Calculated properties

orthorhombic Fe4Te3Se (space group #44) by r2SCAN+rVV10 => per-atom electron population of the occupied Fe(3d) states 6.6, normalized first moment of the occupied Fe 3d projected density of states about EF -3.38 eV, per-atom electron population of the occupied Te(5s) states 1.9, normalized first moment of the occupied Te 5s projected density of states about EF -11.71 eV, per-atom electron population of the occupied Te(5p) states 4.5, normalized first moment of the occupied Te 5p projected density of states about EF -3.26 eV
Pd8In2As (space group Immm) by r2SCAN => per-atom electron population of the occupied As(4s) states 1.6, normalized first moment of the occupied As 4s projected density of states about EF -12.24 eV, per-atom electron population of the occupied As(4p) states 3.4, normalized first moment of the occupied As 4p projected density of states about EF -4.83 eV
triclinic C18H13BrS (space group #2) by r2SCAN+rVV10 => per-atom electron population of the occupied C(2p) states 3.1, per-atom electron population of the occupied H(1s) states 0.7, occupied H 1s band center relative to the valence band maximum -6.02 eV, per-atom electron population of the occupied S(3p) states 4.1, occupied S 3p band center relative to the valence band maximum -3.18 eV, per-atom electron population of the occupied Br(4p) states 5.1
trigonal HfW3Fe8 (space group #156) by r2SCAN => per-atom electron population of the occupied Hf(5d) states 3.2, normalized first moment of the occupied Hf 5d projected density of states about EF -2.56 eV, per-atom electron population of the occupied W(5d) states 5.1, normalized first moment of the occupied W 5d projected density of states about EF -2.47 eV, per-atom electron population of the occupied Fe(3d) states 6.7, normalized first moment of the occupied Fe 3d projected density of states about EF -2.72 eV
tetragonal LaMgGa3 (space group #119) by r2SCAN => per-atom electron population of the occupied La(5d) states 2.2, normalized first moment of the occupied La 5d projected density of states about EF -2.34 eV, per-atom electron population of the occupied La(4f) states 0.2, normalized first moment of the occupied La 4f projected density of states about EF -1.55 eV, per-atom electron population of the occupied Ga(4s) states 1.1, normalized first moment of the occupied Ga 4s projected density of states about EF -7.00 eV
orthorhombic TlCaIn2Br5 (space group #36) by r2SCAN+rVV10 => per-atom electron population of the occupied Br(4p) states 5.5, occupied Br 4p band center relative to the valence band maximum -2.49 eV
monoclinic TlHg2TcF6 (space group #11) by r2SCAN+rVV10 => per-atom electron population of the occupied Tl(6s) states 1.9, occupied Tl 6s band center relative to the valence band maximum -3.48 eV, per-atom electron population of the occupied Tl(6p) states 0.6, occupied Tl 6p band center relative to the valence band maximum -4.17 eV, per-atom electron population of the occupied Hg(5d) states 10, occupied Hg 5d band center relative to the valence band maximum -6.12 eV
monoclinic Ca3Pd2Ag4 (space group #12) by r2SCAN => per-atom electron population of the occupied Pd(4d) states 9.7, normalized first moment of the occupied Pd 4d projected density of states about EF -2.49 eV, per-atom electron population of the occupied Ag(4d) states 9.9, normalized first moment of the occupied Ag 4d projected density of states about EF -5.00 eV